With r2SCAN+U+rVV10, we obtain for O6 Sn1 Ti2 (P-31m) a bulk modulus of 226 GPa. With r2SCAN, we obtain for Ca1 O6 Pt1 Te1 (P312) a bulk modulus of 115 GPa. Calculations on Co1 Ni1 Si4 (R-3m) with r2SCAN yield a bulk modulus of 188 GPa. With r2SCAN, we obtain for Ag1 Cu4 Y1 (F-43m) a bulk modulus of 119 GPa.